Calculated properties

Q: What does HSE06 give for Ag at the In position (AgIn) in In$_2$PtCa$_8$ (P$\bar{1}$, No. 2) (substituted fraction x = 1/6) (remark: doubtful: it includes the strain energy of another functional's geometry)?
A: The substitution energy is 0.89 eV.

Q: What does r²SCAN+rVV10 give for Ru at the Co position (RuCo) in CoLaC$_2$ (Amm2, No. 38) (substituted fraction x = 1/8)?
A: The substitution energy is 0.42 eV.

Task: estimate the r²SCAN+D3(BJ) result for Bi at the Te position (BiTe) (site 1 of 2) in ordered AlTeBr$_{0.5}$I$_{0.5}$ (Cm, No. 8) (substituted fraction x = 1/12) (remark: doubtful).
Answer: substitution energy 2.28 eV

Task: estimate the HSE06 result for Bi at the S position (BiS) in LiKS (P6$_3$/mmc, No. 194) (substituted fraction x = 1/8) (remark: doubtful: it includes the strain energy of another functional's geometry).
Answer: substitution energy 3.84 eV